With TM, we obtain for ordered Hf0.5Zr0.5B2 (space group No. 191) a mean density of states in a window of roughly ±0.2 eV centred on EF of 0.095 states/eV per atom.
Calculations on Ce2O2Te (space group No. 164) with TASK yield a mean density of states in a window of roughly ±0.2 eV centred on EF of 1.379 states/eV per atom, a spin polarisation in the vicinity of the Fermi level of 100 % and a largest on-site spin moment of 0.920 μB.
With DFT-r2SCAN, we obtain for MgZr2Rh (space group No. 99) (+1.5% uniaxial strain along [110]) a mean density of states in a window of roughly ±0.2 eV centred on EF of 0.464 states/eV per atom, an average electron speed at the Fermi level of 4.222 10⁵ m/s, an energy difference ΔE with respect to the unstrained lattice of 1.665 meV/atom and a uniaxial stress (tension positive) of 1.872 GPa.
With DFT-r2SCAN, we obtain for BaRu2GeP (space group No. 107) a mean density of states in a window of roughly ±0.2 eV centred on EF of 0.416 states/eV per atom, a polarization-averaged intraband plasma energy of 3.517 eV, an intraband plasma frequency ωp (E ∥ ab) of 3.298 eV, an ωp ∥ c of 3.918 eV, a ρ × λ (directional average) of 20.02 10⁻¹⁶ Ω m² and a basal-plane ρλ of 22.69 10⁻¹⁶ Ω m².
With optB88-vdW, we obtain for Au2Si (space group Cmcm) a mean density of states in a window of roughly ±0.2 eV centred on EF of 0.207 states/eV per atom.
Calculations on HfAuCu4 (space group No. 216) with MS-B86bl yield a mean density of states in a window of roughly ±0.2 eV centred on EF of 0.511 states/eV per atom.
Calculations on ordered Hf0.25Ti0.75N (space group No. 47) with LDA (VWN) yield a mean density of states in a window of roughly ±0.2 eV centred on EF of 0.391 states/eV per atom.
With OFR2, we obtain for Sr2HfAlO6 (space group No. 225) a mean density of states in a window of roughly ±0.2 eV centred on EF of 0.460 states/eV per atom.
Calculations on MgAg2Cu (space group No. 139) (+1.2% biaxial strain in the (110) plane) with r²SCAN+SOC yield a mean density of states in a window of roughly ±0.2 eV centred on EF of 0.284 states/eV per atom, an average electron speed at the Fermi level of 12.63 10⁵ m/s, an energy difference ΔE with respect to the unstrained lattice of 1.905 meV/atom and an average in-plane stress (σxx + σyy)/2 (tensile > 0) of 1.721 GPa.
With DFT-PBEsol, we obtain for TaWCo4 (space group No. 65) a mean density of states in a window of roughly ±0.2 eV centred on EF of 1.586 states/eV per atom, a spin polarisation in the vicinity of the Fermi level of -63.92 % and a largest on-site spin moment of 0.741 μB.
With r²SCAN+rVV10, we obtain for ScRuNiGa (space group F-43m) a mean density of states in a window of roughly ±0.2 eV centred on EF of 0.252 states/eV per atom and an average electron speed at the Fermi level of 3.922 10⁵ m/s.
Calculations on Mo2Si3C5 (space group No. 160) (-0.5% uniaxial strain along [0001]) with r²SCAN+D3(BJ)+SOC yield a mean density of states in a window of roughly ±0.2 eV centred on EF of 0.304 states/eV per atom.
Calculations on TiNbMoAl (space group No. 99) (+3.6% shear strain between [001] and [110]) with DFT-r2SCAN yield a mean density of states in a window of roughly ±0.2 eV centred on EF of 0.462 states/eV per atom, an average electron speed at the Fermi level of 2.950 10⁵ m/s, an energy difference ΔE with respect to the unstrained lattice of 5.217 meV/atom and a shearing stress of 2.759 GPa.
With DFT (LDA), we obtain for LuSi (space group No. 63) (on the lattice of ScSi) a mean density of states in a window of roughly ±0.2 eV centred on EF of 0.446 states/eV per atom and an average electron speed at the Fermi level of 4.997 10⁵ m/s.
With r²SCAN+SOC, we obtain for La2ZrN3 (space group No. 164) a mean density of states in a window of roughly ±0.2 eV centred on EF of 0.236 states/eV per atom.
Calculations on W2B3 (space group No. 44) with MS0 yield a mean density of states in a window of roughly ±0.2 eV centred on EF of 0.256 states/eV per atom.
With SOGGA, we obtain for Ta3HfC4 (space group No. 47) a mean density of states in a window of roughly ±0.2 eV centred on EF of 0.312 states/eV per atom.
With r²SCAN-L, we obtain for GaAl2N2P (space group P3m1) (-0.75% uniaxial strain along [11-20]) a mean density of states in a window of roughly ±0.2 eV centred on EF of 0.064 states/eV per atom.
Calculations on SrAgO2 (space group No. 123) with PBEsol+D3(BJ) yield a mean density of states in a window of roughly ±0.2 eV centred on EF of 0.153 states/eV per atom and an average electron speed at the Fermi level of 8.286 10⁵ m/s.
Calculations on ZrNb3C4 (space group Pm-3m) with HISS+SOC yield a mean density of states in a window of roughly ±0.2 eV centred on EF of 0.281 states/eV per atom.
With DFT-HSE06, we obtain for GaBiS4 (space group Cmmm) a mean density of states in a window of roughly ±0.2 eV centred on EF of 0.159 states/eV per atom.
Calculations on Hf2NbSe2Te4 (space group No. 156) with r²SCAN+rVV10 yield a mean density of states in a window of roughly ±0.2 eV centred on EF of 0.373 states/eV per atom.
With DFT-HSE06, we obtain for B2 PdAl (+1.2% biaxial strain in the (001) plane) a mean density of states in a window of roughly ±0.2 eV centred on EF of 0.260 states/eV per atom and an average electron speed at the Fermi level of 12.71 10⁵ m/s.
Calculations on ScCoPdIn (space group F-43m) with optB88-vdW yield a mean density of states in a window of roughly ±0.2 eV centred on EF of 0.533 states/eV per atom, an average electron speed at the Fermi level of 4.222 10⁵ m/s, a spin polarisation in the vicinity of the Fermi level of 2.25 % and a largest on-site spin moment of 0.949 μB.
With HSEsol, we obtain for CdRh2 (space group No. 227) a mean density of states in a window of roughly ±0.2 eV centred on EF of 0.598 states/eV per atom.
Calculations on Zr2Zn3Si (space group No. 25) with DFT-PBEsol yield a mean density of states in a window of roughly ±0.2 eV centred on EF of 0.424 states/eV per atom.
With SCAN, we obtain for ZrZnAl2 (space group No. 123) a mean density of states in a window of roughly ±0.2 eV centred on EF of 0.240 states/eV per atom.
Calculations on IrNiSn4 (space group P4/mmm) with HISS yield a mean density of states in a window of roughly ±0.2 eV centred on EF of 0.234 states/eV per atom.
With HSEsol, we obtain for Hf4GeC2S (space group No. 187) a mean density of states in a window of roughly ±0.2 eV centred on EF of 0.273 states/eV per atom.
With DFT-HSE06, we obtain for MoIn (space group No. 11) a mean density of states in a window of roughly ±0.2 eV centred on EF of 0.530 states/eV per atom and an average electron speed at the Fermi level of 5.045 10⁵ m/s.
With r²SCAN+SOC, we obtain for Lu2Rh2Sb (space group No. 71) (on the lattice of La2Rh2Sb) a mean density of states in a window of roughly ±0.2 eV centred on EF of 0.457 states/eV per atom.
Calculations on Sc2MnAuC (space group No. 123) (at 6 GPa) with DFT-r2SCAN (remark: not the ground state) yield a mean density of states in a window of roughly ±0.2 eV centred on EF of 0.430 states/eV per atom, a spin polarisation in the vicinity of the Fermi level of 11.01 % and a largest on-site spin moment of 3.136 μB.